## CuSc3Se in No. 12
r²SCAN results
ħω_p: 1.72 eV
root-mean-square Fermi velocity: 2.19 ×10⁵ m/s
ρ0 × λ: 38.8 ×10⁻¹⁶ Ω m²
minimum plasma frequency: 1.16 eV
Drude plasma energy (maximum over directions): 2.42 eV
ρλ product along the best axis: 21.1 ×10⁻¹⁶ Ω m²

## Au2Na2Zn in No. 71
r²SCAN results
ħω_p: 6.41 eV
root-mean-square Fermi velocity: 11.2 ×10⁵ m/s
ρ0 × λ: 13.7 ×10⁻¹⁶ Ω m²
minimum plasma frequency: 4.68 eV
Drude plasma energy (maximum over directions): 7.45 eV
ρλ product along the best axis: 10.6 ×10⁻¹⁶ Ω m²

## Ag4Si2Sr3 in No. 12
r²SCAN results
ħω_p: 2.92 eV
root-mean-square Fermi velocity: 4.41 ×10⁵ m/s
ρ0 × λ: 31.2 ×10⁻¹⁶ Ω m²
minimum plasma frequency: 0.69 eV
Drude plasma energy (maximum over directions): 3.62 eV
ρλ product along the best axis: 18.8 ×10⁻¹⁶ Ω m²

## LaPd6Sn4 in P-6m2
r²SCAN results
ħω_p: 3.54 eV
root-mean-square Fermi velocity: 4.37 ×10⁵ m/s
ρ0 × λ: 18.9 ×10⁻¹⁶ Ω m²
minimum plasma frequency: 3.29 eV
Drude plasma energy (maximum over directions): 3.98 eV
ρλ product along the best axis: 14.3 ×10⁻¹⁶ Ω m²

## Ga2Ni2Sr in No. 129
r²SCAN results
ħω_p: 4.57 eV
root-mean-square Fermi velocity: 4.81 ×10⁵ m/s
ρ0 × λ: 11.9 ×10⁻¹⁶ Ω m²
minimum plasma frequency: 3.21 eV
Drude plasma energy (maximum over directions): 5.11 eV
ρλ product along the best axis: 9.28 ×10⁻¹⁶ Ω m²

## Zr6SnBi in Pm-3
r²SCAN results
ħω_p: 3.53 eV
root-mean-square Fermi velocity: 2.90 ×10⁵ m/s
ρ0 × λ: 12.3 ×10⁻¹⁶ Ω m²
spin polarisation of the current: 0.0 %

## Ba3Pd2Al9 in Immm
r²SCAN results
ħω_p: 3.30 eV
root-mean-square Fermi velocity: 5.01 ×10⁵ m/s
ρ0 × λ: 24.5 ×10⁻¹⁶ Ω m²
minimum plasma frequency: 2.96 eV
Drude plasma energy (maximum over directions): 3.64 eV
ρλ product along the best axis: 21.3 ×10⁻¹⁶ Ω m²

## BaYbZn2Sn2 in P-3m1
r²SCAN results
ħω_p: 2.88 eV
root-mean-square Fermi velocity: 5.34 ×10⁵ m/s
ρ0 × λ: 33.6 ×10⁻¹⁶ Ω m²
minimum plasma frequency: 1.78 eV
Drude plasma energy (maximum over directions): 3.30 eV
ρλ product along the best axis: 26.3 ×10⁻¹⁶ Ω m²

## Fe2MoV3 in No. 123
r²SCAN results
ħω_p: 5.13 eV
root-mean-square Fermi velocity: 4.26 ×10⁵ m/s
ρ0 × λ: 8.52 ×10⁻¹⁶ Ω m²
minimum plasma frequency: 5.12 eV
Drude plasma energy (maximum over directions): 5.13 eV
ρλ product along the best axis: 8.36 ×10⁻¹⁶ Ω m²

## MnPt2Zn in P4/mmm
r²SCAN results
ħω_p: 5.18 eV
root-mean-square Fermi velocity: 7.57 ×10⁵ m/s
ρ0 × λ: 14.5 ×10⁻¹⁶ Ω m²
minimum plasma frequency: 4.67 eV
Drude plasma energy (maximum over directions): 6.08 eV
ρλ product along the best axis: 11.1 ×10⁻¹⁶ Ω m²

## Fe3Ni4Rh in No. 51
r²SCAN results
ħω_p: 4.82 eV
root-mean-square Fermi velocity: 3.86 ×10⁵ m/s
ρ0 × λ: 11.6 ×10⁻¹⁶ Ω m²
minimum plasma frequency: 4.65 eV
Drude plasma energy (maximum over directions): 4.92 eV
ρλ product along the best axis: 10.4 ×10⁻¹⁶ Ω m²

## Au4CaMg3 in No. 123
r²SCAN results
ħω_p: 7.03 eV
root-mean-square Fermi velocity: 10.8 ×10⁵ m/s
ρ0 × λ: 11.2 ×10⁻¹⁶ Ω m²
minimum plasma frequency: 6.90 eV
Drude plasma energy (maximum over directions): 7.10 eV
ρλ product along the best axis: 11.1 ×10⁻¹⁶ Ω m²